Simulation summary

[HISS] hydrogen interstitial (H_i) in a-In-Ga-Zn-O with In:Ga:Zn = 1:1:4, 156-atom sample no. 4, Fermi level at the conduction band minimum, against ½H2 (remark: a learned potential made the glass; the activation energy is too high, to judge by measurements): sum of the lowest formation energy and the long-range migration barrier, charge +1 = 0.54 eV
[PBE0-D3(BJ) on r2SCAN+rVV10 geometries] amorphous WO3, reaction W-O + NH3 → W-NH2 + H-O of one molecule with one W-O bond, at the bond with the lowest transition state found (remark: barely checked against measurements; a learned potential made the glass; its cells are open ones, with large voids; probably about 0.2 eV too low, to judge by coupled cluster on molecules; the search is unsure in glasses with a metal): reaction barrier measured from the molecule's most stable state beside the bond = 0.90 eV